CuIn2AsTe2 in I-4m2, #119; r2SCAN+rVV10; net spin moment: 0.00 μB per atom
Zr4Zn2O in C2/m, #12; r2SCAN meta-GGA; net spin moment: 0.00 μB per atom
PbZn2SiN4 in Pmn2_1, #31; HSE06 hybrid DFT; net spin moment: 0.00 μB per atom
CsCu5Se3 in Pmma; r2SCAN meta-GGA; net spin moment: 0.00 μB per atom
ZnSnAsP in I2_12_12_1, #24; r2SCAN meta-GGA; net spin moment: 0.00 μB per atom
BaZnOTe in Cmcm, #63; r2SCAN meta-GGA; net spin moment: 0.00 μB per atom
Ti5In2C3 in R-3m, #166; r2SCAN meta-GGA; net spin moment: 0.00 μB per atom
Ag2InF6 in P321; r2SCAN meta-GGA; net spin moment: 0.11 μB per atom
KBaGa in P-3m1, #164; r2SCAN meta-GGA (remark: the magnetic order is undecided); net spin moment: 0.07 μB per atom
Ca2ScO3 in Immm; vdW-DF-cx; net spin moment: 0.00 μB per atom
orthorhombic BeSiN2 in Pna2_1, #33; r2SCAN meta-GGA; net spin moment: 0.00 μB per atom
NaCl-type BaTe; r2SCAN+rVV10; net spin moment: 0.00 μB per atom
La3Pd2Sn3 in Cmcm, #63; r2SCAN meta-GGA; net spin moment: 0.00 μB per atom
Ca(N3)2 in Fddd, #70; HSE06 hybrid DFT; net spin moment: 0.00 μB per atom
Ca2IrO5 in Pnma; r2SCAN meta-GGA; net spin moment: 0.00 μB per atom
AcPt2In4 in Pnma, #62; GGA-PBEsol; net spin moment: 0.00 μB per atom